DFT results

DFT-PBEsol predicts that Al$_{6}$AsN$_{5}$ in P31m, trigonal has a ΔE$_{f}$ of -1.18 eV/atom.

hybrid DFT (HSE06) predicts that TiMg in P-6m2, hexagonal (remark: doubtful: it includes the strain energy of another functional's geometry) has a ΔE$_{f}$ of 0.07 eV/atom.

DFT-PBEsol predicts that AuFrS in Cmcm, orthorhombic has a ΔE$_{f}$ of -0.71 eV/atom.

PET-MAD-S 1.6 (machine-learned potential) gives CaKP in P4/nmm, tetragonal a ΔE$_{f}$ of -0.98 eV/atom.

DFT (LDA) gives ZnMg$_{2}$BeS$_{4}$ in P-42m, tetragonal a ΔE$_{f}$ of -1.24 eV/atom.

optB88-vdW predicts that Ca3AuN in Pm-3m has a ΔE$_{f}$ of -0.93 eV/atom.

DFT (r2SCAN) gives Sc4AuCu3 in P4/mmm a ΔE$_{f}$ of -0.44 eV/atom.

DFT (r2SCAN) predicts that Zn$_{2}$BeOTe$_{2}$ in P6$_{3}$mc, hexagonal has a ΔE$_{f}$ of -0.75 eV/atom.

DFT (r2SCAN) gives V5RhSi2 in P-4m2 a ΔE$_{f}$ of -0.62 eV/atom.

hybrid DFT (HSE06) gives WCoPt in Imm2 a ΔE$_{f}$ of 0.12 eV/atom.

r2SCAN+rVV10 gives Hf3VN4 in Pmm2 a ΔE$_{f}$ of -1.79 eV/atom.

PET-OMat-S (machine-learned potential) predicts that ScSi2 in Cmcm has a ΔE$_{f}$ of -0.52 eV/atom.

PET-MAD-S 1.6 (machine-learned potential) gives ordered In$_{0.5}$Al$_{0.5}$S in C2/c, monoclinic a ΔE$_{f}$ of -0.98 eV/atom.

DFT (LDA) predicts that TaScP$_{2}$ in I4$_{1}$/amd, tetragonal (remark: doubtful: it includes the strain energy of another functional's geometry) has a ΔE$_{f}$ of -1.10 eV/atom.

WC gives ordered CsLaZn$_{0.5}$Cd$_{0.5}$Se$_{3}$ in Amm2, orthorhombic (remark: doubtful: it includes the strain energy of another functional's geometry) a ΔE$_{f}$ of -1.47 eV/atom.

PET-OMAD-S (machine-learned potential) gives Sn$_{2}$Ba in Pnma, orthorhombic a ΔE$_{f}$ of -0.59 eV/atom.

revTPSS gives NiSiP$_{2}$ in P-4m2, tetragonal a ΔE$_{f}$ of -0.20 eV/atom.

MS1 gives Be$_{4}$NaP$_{3}$ in R-3m, rhombohedral a ΔE$_{f}$ of -0.42 eV/atom.

vdW-DF predicts that Hf$_{2}$N$_{2}$Se in P-3m1, trigonal (remark: doubtful: it includes the strain energy of another functional's geometry) has a ΔE$_{f}$ of -1.83 eV/atom.

DFT-PBEsol predicts that RhMo$_{2}$Nb$_{2}$Ta in I4mm, tetragonal has a ΔE$_{f}$ of -0.23 eV/atom.

DFT (LDA) predicts that Cu2CdGeS2Se2 in Fmm2 (remark: doubtful: it includes the strain energy of another functional's geometry) has a ΔE$_{f}$ of -0.40 eV/atom.

DFT (r2SCAN) predicts that GaBa$_{3}$O$_{5}$ in I4/mcm, tetragonal has a ΔE$_{f}$ of -2.50 eV/atom.

DFT (r2SCAN) gives AlPdTi in P6$_{3}$/mmc, hexagonal a ΔE$_{f}$ of -0.70 eV/atom.

DFT (r2SCAN) gives HfAsP in P4/nmm, tetragonal a ΔE$_{f}$ of -0.91 eV/atom.